Calculated properties

| compound | space group | method | remark | mixing enthalpy with respect to Immm Ba₂PbF₆ and Immm Sr₂PbF₆ [meV atom⁻¹] |
|---|---|---|---|---|
| BaSrPbF6 | Imm2 | HSE06 | doubtful: it includes the strain energy of another functional's geometry | 5.382 |